Computed values

C12H22CoO6 (P-1) by r2SCAN+rVV10 -> electrons per atom (filled shells, O 2p) 4.7, band centre from the valence band top (filled shells, O 2p) -5.31 eV
Gd2Co2Hg (Cmmm) by r2SCAN -> electrons per atom (filled shells, Hg 5d) 9.9, band centre from the Fermi level (filled shells, Hg 5d) -7.57 eV
La3Mg (I4/mmm) by r2SCAN -> electrons per atom (filled shells, La 5d) 2.5, band centre from the Fermi level (filled shells, La 5d) -0.83 eV, electrons per atom (filled shells, La 4f) 0.1, band centre from the Fermi level (filled shells, La 4f) -0.56 eV
tetragonal intermetallic Zr5VAu2 (P-4m2) by r2SCAN -> electrons per atom (filled shells, Zr 4d) 3.2, band centre from the Fermi level (filled shells, Zr 4d) -1.54 eV, electrons per atom (filled shells, V 3d) 3.8, band centre from the Fermi level (filled shells, V 3d) -1.23 eV, electrons per atom (filled shells, Au 5d) 9.4, band centre from the Fermi level (filled shells, Au 5d) -5.20 eV
monoclinic intermetallic Pd4Pt3Zn2 (C2/m) by r2SCAN -> electrons per atom (filled shells, Pd 4d) 9.3, band centre from the Fermi level (filled shells, Pd 4d) -2.76 eV, electrons per atom (filled shells, Pt 5d) 9.1, band centre from the Fermi level (filled shells, Pt 5d) -2.99 eV, electrons per atom (filled shells, Zn 3d) 10, band centre from the Fermi level (filled shells, Zn 3d) -7.09 eV
trigonal MnTaTe4 (manganese tantalum telluride) (P-3m1) by r2SCAN+rVV10 -> electrons per atom (filled shells, Mn 3d) 5.5, band centre from the Fermi level (filled shells, Mn 3d) -3.50 eV, electrons per atom (filled shells, Ta 5d) 4.0, band centre from the Fermi level (filled shells, Ta 5d) -2.87 eV, electrons per atom (filled shells, Te 5s) 1.9, band centre from the Fermi level (filled shells, Te 5s) -11.56 eV
tetragonal intermetallic Ba2ScMg3Sn4 (P-4m2) by r2SCAN -> electrons per atom (filled shells, Sn 5p) 3.9, band centre from the Fermi level (filled shells, Sn 5p) -2.26 eV
Ba3Co2RuO9 (Cm) by r2SCAN+U -> electrons per atom (filled shells, Ba 5p) 5.9, band centre from the valence band top (filled shells, Ba 5p) -11.05 eV, electrons per atom (filled shells, Co 3d) 7.0, band centre from the valence band top (filled shells, Co 3d) -3.17 eV, electrons per atom (filled shells, Ru 4d) 5.6, band centre from the valence band top (filled shells, Ru 4d) -4.14 eV